Calculated properties

a (110)-oriented Cu2InGaSe4 surface in I-4, No. 82 was studied in DFT-r2SCAN, where its surface energy equals 0.42 J/m2.
a (001)-oriented FeCo6Ge3 surface in P2_1/m, No. 11 was studied in DFT-r2SCAN, where its adsorption energy of COOH by r2SCAN equals -1.06 eV, its adsorption energy of HCOO by r2SCAN equals -1.85 eV and its adsorption energy of COOH less that of HCOO by r2SCAN equals 0.791 eV.
Within DFT-r2SCAN, Zr2W3Si4 in Pnma, No. 62 is found to have an energy of formation of -0.57 eV/atom.
The F interstitial in Hg2CdTe3 in Cc, No. 9 was studied in a hydrogen-like model (on r²SCAN+rVV10's band mass) (remark: a hydrogen-like estimate), where its defect's acceptor level, above the valence-band top equals 0.02 eV and its defect's deepest level, from the nearer band edge equals 0.02 eV.
Within DFT-r2SCAN, Mn3Ni9Ga3Al in P4/mmm, No. 123 is found to have an energy of the cheapest swap of two unlike atoms of -0.03 eV.
a (100)-oriented ordered Sc2Se2.5S0.5 surface in C2/m, No. 12 was studied in r²SCAN+rVV10, where its surface energy equals 0.52 J/m2.
Within DFT-r2SCAN, a dilute Ge solute in hR24-WB3 in R-3m is found to have a heat of solution of Ge on B's site of 4.16 eV, a heat of solution of Ge on B's site at saturation of 4.16 eV, a change of volume by one atom of Ge on B's site of 11.0 Å³ and a binding energy of Ge on B's site with a vacancy of 2.77 eV.
Within DFT-r2SCAN, Li3Ir2Al4 in P-3m1, No. 164 is found to have a bulk modulus of 108 GPa.
The (20-3) surface of BiNb3O9 in P21/m was studied in DFT-r2SCAN, where its surface energy equals 0.80 J/m2.
Within DFT-r2SCAN, a (100)-oriented HfTiN surface in Cmmm, No. 65 (remark: on (100)) is found to have a barrier to splitting gaseous CO2 in r2SCAN of 0.00 eV.
Rb6SeI4 in R-3c, No. 167 was studied in DFT-r2SCAN, where its bulk modulus equals 8 GPa.
Within RPBE, BiGa2Te3 in Immm (remark: on (001)) is found to have a double layer's capacitance in RPBE of 16.4 μF/cm² and a potential of zero charge in RPBE of -0.26 V.
Sr6SnO8 in Fm-3m, No. 225 was studied in the study of doping limits (r²SCAN, against HSE06's band edges), where its n-type doping limit below the conduction-band bottom equals -0.01 eV, its p-type doping limit above the valence-band top equals 1.50 eV and its lower doping limit equals -0.01 eV.
Within r²SCAN with spin-orbit coupling, In2TeS2 in I4_1md, No. 109 is found to have a spin splitting at the valence edge in r2SCAN of 0.000 meV, a linear coefficient of the valence edge's spin splitting in r2SCAN of 0.05 eV Å, a share of Rashba's pattern in the valence edge's spins in r2SCAN of 0.00 %, a spin splitting at the conduction edge in r2SCAN of 17 meV and a linear coefficient of the conduction edge's spin splitting in r2SCAN of 0.50 eV Å.
Ba3MoO6 in P21/c was studied in r²SCAN, harmonic, where its lowest optical phonon at Γ (negative if imaginary) by r2SCAN equals 55 cm⁻¹, its highest phonon at Γ without the LO shift by r2SCAN equals 754 cm⁻¹, its lowest phonon among the waves that double the cell (negative if imaginary) by r2SCAN equals -37 cm⁻¹, its most imaginary phonon (negative, or 0 if there is none) by r2SCAN equals -37 cm⁻¹ and its top of the phonon spectrum by r2SCAN equals 754 cm⁻¹.
ordered Hg0.75Cd0.25Te in P-43m, No. 215 was studied in HSEsol (remark: without spin-orbit coupling), where its calculated band gap equals 0.29 eV.